Computed values

r²SCAN ΔSCF predicts that an O atom (of a hydroxyl; neighbours Zn at 1.93 Å (which has 4 O), Ga at 1.96 Å (5 O); H at 0.981 Å; 0.98 Å from the defect) at interstitial H (charge -1; as a hydroxyl; nearest metals Ga at 2.4 Å, Zn at 2.5 Å, Zn at 2.5 Å, Zn at 2.9 Å and Ga at 3.1 Å) in reduced-density amorphous InGaZnO$_4$ (ρ = 5.53 g cm⁻³) (remark: a learned potential made the glass; it may ionize in a larger cell; metals trap two of the electrons, and in HSE06 such forms are almost never as stable as charge +1; includes a lasting rearrangement of the glass; without the cell's charged background, about 0.2 eV higher per unit of positive charge) has an O 1s BE shift vs. mean O BE of the defect-free film of 0.81 eV.